Computed values

magnesium copper selenide MgCuSe2 (space group P3m1), [11-20], [0001] shear strain component = +1.5%
functional: PW91
remark: doubtful: it includes the strain energy of another functional's geometry
energy relative to the unstrained cell: 0.125 meV/atom

Mo4S3Se4Te (space group Pm), +1% uniaxial strain along [010], other dimensions held
functional: PBE+D3(BJ)
energy relative to the unstrained cell: 1.013 meV/atom
uniaxial stress, positive in tension: 1.857 GPa